Formula & Symmetry & System & Functional & Remark & Surface energy σ [J m⁻²] \\
\hline
Hf₃RuZn₂(110) surface & #123 & t_film = 9.1 Å & r²SCAN+SOC & doubtful: it includes the strain energy of another functional's geometry & 2.0 \\
USiSe & I4/mmm & (100) surface, 7.7 Å film & PBEsol & - & 1.5 \\
YScGa(100) surface & #129 & t_film = 10.6 Å & LDA & doubtful: it includes the strain energy of another functional's geometry & 1.4 \\
Cs₂PbF₆(112̄0) surface & #164 & t_film = 6.4 Å & HSE06 & - & 0.2 \\
ZrFe4Si2 & P42/mnm & (001) surface, 3.7 Å film & HSE06 & doubtful: it includes the strain energy of another functional's geometry & 1.8 \\
V3PtN & C2/m & (100) surface, 17.6 Å film & r2SCAN & - & 2.7 \\
TaPt₈(110) surface & #139 & t_film = 17.7 Å & PET-MAD-S 1.6 (machine-learned potential) & - & 1.9 \\
NbPtSi & Pnma & (001) surface, 14.7 Å film & r²SCAN+rVV10 & doubtful: it includes the strain energy of another functional's geometry & 2.6 \\
Pd₃In₂As(100) surface & #36 & t_film = 11.6 Å & SevenNet-l3i5 (machine-learned potential) & - & 0.7 \\
HgZnSeTe(010) surface & #31 & t_film = 8.7 Å & PBEsol & - & 0.2 \\
monazite-type SrSeO₄(001) surface & - & t_film = 6.9 Å & PBEsol & - & 0.3 \\
Y2PtAl & P4/mmm & (110) surface, 5.0 Å film & HSE06 & doubtful: it includes the strain energy of another functional's geometry & 1.2 \\
Y₆AlSb₂(101̄0) surface & #189 & t_film = 14.1 Å & HSE06 & doubtful: it includes the strain energy of another functional's geometry & 0.8 \\
Fr₂Zn₂Te₃(010) surface & #12 & t_film = 6.7 Å & HSE06 & doubtful: the cell's symmetry or starting geometry may have kept it from a lower structure & 0.1 \\
Ta₂RuN₃(101̄0) surface & #189 & t_film = 8.9 Å & PET-OMAD-S (machine-learned potential) & - & 3.1 \\
Ta₄WC₅(100) surface & #12 & t_film = 13.5 Å & MACE-MPA-0 (machine-learned potential) & - & 2.9 \\
RuRh₂(112̄0) surface & #164 & t_film = 5.3 Å & BLYP & doubtful: it includes the strain energy of another functional's geometry & 2.0 \\
Ru₂Co₂NiAl₅(010) surface & #38 & t_film = 8.1 Å & PBEsol & - & 2.5 \\
MgPb₄S₂Se₃(112̄0) surface & #160 & t_film = 8.3 Å & PBEsol & doubtful: the cells may differ in a second way, such as a distortion that only some of them made, so their differences needn't come from the stated change & 0.4 \\
Ti4AlSnC2 & P-6m2 & (11-20) surface, 7.7 Å film & HSE06 & doubtful: it includes the strain energy of another functional's geometry & 2.4 \\
Ta₈Au(110) surface & #139 & t_film = 13.6 Å & PBEsol & - & 3.0 \\
MnAu₂Sn₆(001) surface & #71 & t_film = 14.3 Å & optB88-vdW & doubtful: it includes the strain energy of another functional's geometry & 0.6 \\
MoPt3Ni3 & P63/m & (0001) surface, 8.6 Å film & SevenNet-l3i5 (machine-learned potential) & - & 1.7 \\
VFeSb(101̄0) surface & #194 & t_film = 11.3 Å & PBEsol & doubtful & 1.3 \\